Q: What does rev-vdW-DF2//r2SCAN+rVV10 give for the reaction O(surface) + 2 HF(g) → 2 F(surface) + H2O(g) on clean SrO-terminated tetragonal SrTiO3(001) surface after substitution of 5.0 O nm⁻² by 2 F each (surface area of 1.21 nm² per cell) (remark: not checked against measurements; a rebuilt layer, which a real surface needn't reach)?
A: The average reaction energy from zero to this coverage is -2.51 eV and the mean reaction energy between 2.5 nm⁻² and this coverage is -2.55 eV.

Task: estimate the RPBE//rev-vdW-DF2 result for Si2Cl6 on the Si-terminated PtSi(011) surface (axes b < a < c) with a precoverage of 17.7 Pt per nm² (in-plane cell area 1.58 nm²) (remark: the same calculation in rev-vdW-DF2 missed its lab check on clean surfaces).
Answer: surface binding energy of the adsorbate, E_b (negative if bound) 0.57 eV

Q: What does optB88-vdW//rev-vdW-DF2 give for H atom adsorbed on Ru(10-15) at a H precoverage of 11.8 nm⁻² (in-plane cell area 1.69 nm²) (remark: the same calculation in rev-vdW-DF2 missed its lab check on clean surfaces)?
A: The formation energy relative to H2(g) is -0.21 eV.

Task: estimate the DFT-PBEsol result for cubic zinc-blende Al0.67Sc0.33N with 2.08% of the cations substituted by Zn and 2.08% by Ti (cell and ions relaxed to zero stress, single Al30Sc16TiZnN48 SQS cell) (remark: the same calculation in HSE06 missed its lab check).
Answer: computed bandgap energy (counting any defect levels) 2.4 eV